Q: What does rev-vdW-DF2 give for Ti(cyclo[CCHCHCHCHCH])(C6H6) adsorbed on Si/Ti-terminated C54-TiSi2(131) (axes a < b < c)?
A: The d(Ti_ads–Si_surf), shortest is 2.61 angstrom, the shortest titanium-titanium bond from adsorbate to surface is 3.02 angstrom, the d(C_ads–Ti_surf), shortest is 2.25 angstrom, the d(H_ads–Ti_surf), shortest is 2.08 angstrom, the maximum Ti–C bond distance in the adsorbate is 2.45 angstrom and the maximum C-C bond length within the adsorbate is 1.45 angstrom.